{"compound": "Co(Me-amd)2 adsorbed on Co/Si-terminated CoSi(100) precovered with 14.1 Si per nm²", "system": "1.56 nm² cell, Me-amd: N,N'-dimethylacetamidinate", "method": "rev-vdW-DF2", "remark": "the surface itself rearranges", "shortest adsorbate-to-substrate Co–Si bond distance [Å]": 2.14, "shortest adsorbate-to-substrate N–Si bond distance [Å]": 1.85, "largest C-N bond length inside the adsorbate [Å]": 1.46, "C-C bond length of the adsorbed species [Å]": 1.50, "largest Co-N bond length inside the adsorbate [Å]": 2.02}